According to HSE, the (O_{i}–Al_{Ga}) defect complex in indium gallium zinc oxide (InGaZnO4) (P2/m) (Ga and Zn ordered in rows, charge +1, spin 1/2, about Cs symmetry, nucleus: Al with 5 O at 1.81 to 1.95 Å, part of the defect, 1.95 Å from the atom with the most spin) has a quadrupole coupling eQVzz/h of ²⁷Al of 1.81 MHz, a field-gradient asymmetry η of 0.18, a net spin on the atom (in its Voronoi cell) of -0.002 electrons, a net s spin on the atom (in its PAW sphere) of -0.001 electrons and a net p spin on the atom (in its PAW sphere) of -0.002 electrons.
According to r²SCAN+rVV10, the reaction OH* + aniline → NHPh* + H2O on alpha-cristobalite SiO2(101) with 4.9 surface hydroxyls per nm² present as single silanols (surface cell area 1.63 nm²) has a length of the new Si-N bond in the product of 1.72 Å.